Formula  Case  Functional  Remark  Result
an isolated pair of neutral O and Bi atoms  lowest electronic state found, relative to the separate atoms  scalar-relativistic ωB97M-V  not checked against measurements; lacks spin-orbit coupling, which matters here  interaction energy (0.9 Å apart) 133.8 eV; interaction energy (1 Å apart) 83.95 eV; interaction energy (1.1 Å apart) 51.56 eV; interaction energy (1.2 Å apart) 29.91 eV; interaction energy (1.3 Å apart) 16.06 eV; interaction energy (1.4 Å apart) 7.406 eV
isolated system of one neutral argon atom and one neutral rubidium atom  lowest electronic state found, relative to the separate atoms  scalar-relativistic Hartree-Fock  not checked against measurements  interaction energy (1.8 Å apart) 12.12 eV; interaction energy (2 Å apart) 6.476 eV; interaction energy (2.2 Å apart) 3.420 eV; interaction energy (2.4 Å apart) 1.806 eV; interaction energy (2.6 Å apart) 0.969 eV; interaction energy (2.8 Å apart) 0.542 eV
isolated system of one neutral boron atom and one neutral tin atom  lowest electronic state found, relative to the separate atoms  scalar-relativistic MP2  not checked against measurements  interaction energy (0.9 Å apart) 71.74 eV; interaction energy (1 Å apart) 46.37 eV; interaction energy (1.1 Å apart) 30.28 eV; interaction energy (1.2 Å apart) 19.59 eV; interaction energy (1.3 Å apart) 12.35 eV; interaction energy (1.4 Å apart) 7.208 eV
isolated system of one neutral molybdenum atom and one neutral tellurium atom  lowest electronic state found, relative to the separate atoms  scalar-relativistic Hartree-Fock  not checked against measurements  interaction energy (0.8 Å apart) 629.4 eV; interaction energy (0.9 Å apart) 399.7 eV; interaction energy (1 Å apart) 264.4 eV; interaction energy (1.1 Å apart) 178.6 eV; interaction energy (1.2 Å apart) 122.0 eV; interaction energy (1.3 Å apart) 83.73 eV
isolated system of one neutral potassium atom and one neutral copper atom  lowest electronic state found, relative to the separate atoms  scalar-relativistic r2SCAN  not checked against measurements  interaction energy (0.2 Å apart) 10317.4 eV; interaction energy (0.25 Å apart) 6359.0 eV; interaction energy (0.3 Å apart) 4084.1 eV; interaction energy (0.35 Å apart) 2749.0 eV; interaction energy (0.4 Å apart) 1937.7 eV; interaction energy (0.45 Å apart) 1416.9 eV
an isolated pair of neutral H and Hf atoms  lowest electronic state found, relative to the separate atoms  scalar-relativistic Hartree-Fock  not checked against measurements; lacks spin-orbit coupling, which matters here  interaction energy (1 Å apart) 10.28 eV; interaction energy (1.1 Å apart) 6.117 eV; interaction energy (1.2 Å apart) 3.279 eV; interaction energy (1.3 Å apart) 1.325 eV; interaction energy (1.4 Å apart) -0.042 eV
isolated system of one neutral silicon atom and one neutral lutetium atom  lowest electronic state found, relative to the separate atoms  scalar-relativistic PBE0  not checked against measurements  interaction energy (2 Å apart) -0.101 eV; interaction energy (2.2 Å apart) -1.687 eV
isolated system of one neutral beryllium atom and one neutral tin atom  lowest electronic state found, relative to the separate atoms  scalar-relativistic PBE0  not checked against measurements  interaction energy (1.5 Å apart) 6.220 eV; interaction energy (1.6 Å apart) 3.751 eV; interaction energy (1.8 Å apart) 0.725 eV; interaction energy (2 Å apart) -0.684 eV; interaction energy (2.2 Å apart) -1.208 eV
isolated system of one neutral hydrogen atom and one neutral potassium atom  lowest electronic state found, relative to the separate atoms  scalar-relativistic r2SCAN  not checked against measurements  interaction energy (1.2 Å apart) 3.758 eV; interaction energy (1.3 Å apart) 2.255 eV; interaction energy (1.4 Å apart) 1.100 eV; interaction energy (1.5 Å apart) 0.216 eV; interaction energy (1.6 Å apart) -0.450 eV; interaction energy (1.8 Å apart) -1.294 eV
an isolated pair of neutral B and Ge atoms  lowest electronic state found, relative to the separate atoms  scalar-relativistic MP2  not checked against measurements  interaction energy (0.8 Å apart) 70.33 eV; interaction energy (0.9 Å apart) 44.86 eV; interaction energy (1 Å apart) 28.89 eV; interaction energy (1.1 Å apart) 18.41 eV; interaction energy (1.2 Å apart) 11.05 eV; interaction energy (1.3 Å apart) 6.274 eV
isolated system of one neutral copper atom and one neutral xenon atom  lowest electronic state found, relative to the separate atoms  scalar-relativistic PBE0  not checked against measurements  interaction energy (0.3 Å apart) 9457.8 eV; interaction energy (0.35 Å apart) 6359.4 eV; interaction energy (0.4 Å apart) 4474.6 eV; interaction energy (0.45 Å apart) 3166.0 eV; interaction energy (0.5 Å apart) 2260.3 eV; interaction energy (0.6 Å apart) 1239.9 eV
an isolated pair of neutral B and W atoms  lowest electronic state found, relative to the separate atoms  scalar-relativistic Hartree-Fock  not checked against measurements  interaction energy (0.15 Å apart) 10802.4 eV; interaction energy (0.2 Å apart) 5943.6 eV; interaction energy (0.25 Å apart) 3613.3 eV; interaction energy (0.3 Å apart) 2359.0 eV; interaction energy (0.35 Å apart) 1603.1 eV; interaction energy (0.4 Å apart) 1116.4 eV
an isolated pair of neutral Y and Zr atoms  lowest electronic state found, relative to the separate atoms  scalar-relativistic r2SCAN  not checked against measurements; r2SCAN's free Zr atom has a configuration that isn't the lowest in CCSD(T)  interaction energy (1.8 Å apart) 4.088 eV; interaction energy (2 Å apart) 0.269 eV; interaction energy (2.2 Å apart) -1.185 eV; interaction energy (2.4 Å apart) -1.630 eV
isolated system of one neutral strontium atom and one neutral lanthanum atom  lowest electronic state found, relative to the separate atoms  scalar-relativistic PBE0  not checked against measurements  interaction energy (1.4 Å apart) 61.27 eV; interaction energy (1.5 Å apart) 42.99 eV; interaction energy (1.6 Å apart) 30.15 eV; interaction energy (1.8 Å apart) 14.58 eV; interaction energy (2 Å apart) 6.852 eV; interaction energy (2.2 Å apart) 3.124 eV
an isolated pair of neutral Ar and W atoms  lowest electronic state found, relative to the separate atoms  scalar-relativistic CCSD(T)  not checked against measurements; lacks spin-orbit coupling, which matters here  interaction energy (1.6 Å apart) 12.67 eV; interaction energy (1.8 Å apart) 5.604 eV; interaction energy (2 Å apart) 2.543 eV; interaction energy (2.2 Å apart) 1.298 eV; interaction energy (2.4 Å apart) 0.795 eV; interaction energy (2.6 Å apart) 0.420 eV
isolated system of one neutral argon atom and one neutral tantalum atom  lowest electronic state found, relative to the separate atoms  scalar-relativistic ωB97M-V  not checked against measurements; lacks spin-orbit coupling, which matters here  interaction energy (1.6 Å apart) 13.67 eV; interaction energy (1.8 Å apart) 6.343 eV; interaction energy (2 Å apart) 2.894 eV; interaction energy (2.2 Å apart) 1.370 eV; interaction energy (2.4 Å apart) 0.708 eV; interaction energy (2.6 Å apart) 0.404 eV
an isolated pair of neutral Zr and Tl atoms  lowest electronic state found, relative to the separate atoms  scalar-relativistic MP2  not checked against measurements  interaction energy (0.35 Å apart) 10891.9 eV
an isolated pair of neutral Ne and Ca atoms  lowest electronic state found, relative to the separate atoms  scalar-relativistic PBE0  not checked against measurements  interaction energy (1.5 Å apart) 6.779 eV; interaction energy (1.6 Å apart) 4.447 eV; interaction energy (1.8 Å apart) 1.967 eV; interaction energy (2 Å apart) 0.956 eV; interaction energy (2.2 Å apart) 0.538 eV; interaction energy (2.4 Å apart) 0.345 eV
isolated system of one neutral beryllium atom and one neutral bismuth atom  lowest electronic state found, relative to the separate atoms  scalar-relativistic r2SCAN  not checked against measurements  interaction energy (0.15 Å apart) 9532.6 eV; interaction energy (0.2 Å apart) 5327.3 eV; interaction energy (0.25 Å apart) 3323.0 eV; interaction energy (0.3 Å apart) 2205.7 eV; interaction energy (0.35 Å apart) 1513.4 eV; interaction energy (0.4 Å apart) 1070.0 eV
an isolated pair of neutral Au and Bi atoms  lowest electronic state found, relative to the separate atoms  scalar-relativistic Hartree-Fock  not checked against measurements; lacks spin-orbit coupling, which matters here  interaction energy (1.2 Å apart) 177.5 eV; interaction energy (1.3 Å apart) 116.7 eV; interaction energy (1.4 Å apart) 76.42 eV; interaction energy (1.5 Å apart) 49.65 eV; interaction energy (1.6 Å apart) 32.13 eV; interaction energy (1.8 Å apart) 13.06 eV
isolated system of one neutral indium atom and one neutral hafnium atom  lowest electronic state found, relative to the separate atoms  scalar-relativistic LDA  not checked against measurements; lacks spin-orbit coupling, which matters here  interaction energy (1.8 Å apart) 8.331 eV; interaction energy (2 Å apart) 2.419 eV; interaction energy (2.2 Å apart) -0.360 eV; interaction energy (2.4 Å apart) -1.591 eV; interaction energy (2.6 Å apart) -2.199 eV
isolated system of one neutral chlorine atom and one neutral scandium atom  lowest electronic state found, relative to the separate atoms  scalar-relativistic r2SCAN  not checked against measurements  interaction energy (1.6 Å apart) 2.820 eV; interaction energy (1.8 Å apart) -2.091 eV; interaction energy (2 Å apart) -4.219 eV
isolated system of one neutral sodium atom and one neutral phosphorus atom  lowest electronic state found, relative to the separate atoms  scalar-relativistic r2SCAN  not checked against measurements  interaction energy (0.8 Å apart) 96.99 eV; interaction energy (0.9 Å apart) 61.05 eV; interaction energy (1 Å apart) 40.13 eV; interaction energy (1.1 Å apart) 27.41 eV; interaction energy (1.2 Å apart) 19.33 eV; interaction energy (1.3 Å apart) 13.97 eV
isolated system of one neutral silicon atom and one neutral bismuth atom  lowest electronic state found, relative to the separate atoms  scalar-relativistic ωB97M-V  not checked against measurements  interaction energy (0.6 Å apart) 981.5 eV; interaction energy (0.7 Å apart) 595.1 eV; interaction energy (0.8 Å apart) 365.8 eV; interaction energy (0.9 Å apart) 227.7 eV
isolated system of one neutral scandium atom and one neutral iridium atom  lowest electronic state found, relative to the separate atoms  scalar-relativistic PBE0  not checked against measurements  interaction energy (0.7 Å apart) 667.3 eV; interaction energy (0.8 Å apart) 382.9 eV; interaction energy (0.9 Å apart) 224.1 eV
isolated system of one neutral technetium atom and one neutral barium atom  lowest electronic state found, relative to the separate atoms  scalar-relativistic Hartree-Fock  not checked against measurements  interaction energy (1.4 Å apart) 51.32 eV; interaction energy (1.5 Å apart) 33.85 eV; interaction energy (1.6 Å apart) 22.55 eV; interaction energy (1.8 Å apart) 10.45 eV; interaction energy (2 Å apart) 5.205 eV; interaction energy (2.2 Å apart) 3.001 eV
an isolated pair of neutral Ru and Tl atoms  lowest electronic state found, relative to the separate atoms  scalar-relativistic r2SCAN  not checked against measurements; lacks spin-orbit coupling, which matters here  interaction energy (1.8 Å apart) 8.390 eV; interaction energy (2 Å apart) 2.005 eV; interaction energy (2.2 Å apart) -0.576 eV; interaction energy (2.4 Å apart) -1.432 eV
isolated system of one neutral arsenic atom and one neutral gold atom  lowest electronic state found, relative to the separate atoms  scalar-relativistic ωB97M-V  not checked against measurements  interaction energy (0.35 Å apart) 8957.6 eV; interaction energy (0.4 Å apart) 6154.9 eV; interaction energy (0.45 Å apart) 4347.5 eV; interaction energy (0.5 Å apart) 3105.4 eV; interaction energy (0.6 Å apart) 1629.9 eV; interaction energy (0.7 Å apart) 919.1 eV
an isolated pair of neutral P and Sr atoms  lowest electronic state found, relative to the separate atoms  scalar-relativistic PBE0  not checked against measurements  interaction energy (1.8 Å apart) 4.067 eV; interaction energy (2 Å apart) 0.949 eV; interaction energy (2.2 Å apart) -0.470 eV; interaction energy (2.4 Å apart) -1.073 eV
isolated system of one neutral chromium atom and one neutral ruthenium atom  lowest electronic state found, relative to the separate atoms  scalar-relativistic r2SCAN  not checked against measurements  interaction energy (0.6 Å apart) 971.7 eV; interaction energy (0.7 Å apart) 530.0 eV; interaction energy (0.8 Å apart) 294.6 eV; interaction energy (0.9 Å apart) 169.3 eV; interaction energy (1 Å apart) 99.09 eV; interaction energy (1.1 Å apart) 57.60 eV
isolated system of one neutral magnesium atom and one neutral technetium atom  lowest electronic state found, relative to the separate atoms  scalar-relativistic r2SCAN  not checked against measurements; r2SCAN's free Tc atom has a configuration that isn't the lowest in CCSD(T)  interaction energy (0.9 Å apart) 143.5 eV; interaction energy (1 Å apart) 94.55 eV; interaction energy (1.1 Å apart) 61.82 eV; interaction energy (1.2 Å apart) 40.13 eV; interaction energy (1.3 Å apart) 26.40 eV; interaction energy (1.4 Å apart) 17.65 eV
an isolated pair of neutral Cd and Hf atoms  lowest electronic state found, relative to the separate atoms  scalar-relativistic PBE0  not checked against measurements  interaction energy (0.9 Å apart) 405.6 eV; interaction energy (1 Å apart) 251.6 eV